Computed values

We ran DFT-r2SCAN on Mg3Al in P63/mmc and found that its net moment is 0.00 μB per atom.

When Mn3B in Cmcm, orthorhombic is calculated with DFT-r2SCAN, the net moment is 0.00 μB per atom.

We ran DFT-r2SCAN on Sc2ReOs3 in P63/mmc and found that its net moment is 0.00 μB per atom.

We ran r2SCAN+rVV10 on rubidium tetrathiomolybdate (Rb2MoS4) in Pnma, orthorhombic and found that its net moment is 0.00 μB per atom.

When ZnGaAsS in R3m, rhombohedral is calculated with DFT-r2SCAN, the net moment is 0.00 μB per atom.

When BaPtIn2 in Cmcm, orthorhombic is calculated with DFT-r2SCAN, the net moment is 0.00 μB per atom.

We ran DFT-r2SCAN on Heusler-type trimanganese silicide and found that its net moment is 0.25 μB per atom.

We ran r2SCAN+rVV10 on BiSb3S6 in P21/m, monoclinic and found that its net moment is 0.00 μB per atom.

When Ba3In4Bi4 in Immm, orthorhombic is calculated with r2SCAN+rVV10, the net moment is 0.00 μB per atom.

When Fe4CoAl in P3m1 is calculated with DFT-r2SCAN, the net moment is 2.00 μB per atom.

We ran DFT-r2SCAN on Sc2ZrWO8 in I-4 and found that its net moment is 0.00 μB per atom.

When SrCd2As2 in P-3m1, trigonal is calculated with DFT-r2SCAN, the net moment is 0.00 μB per atom.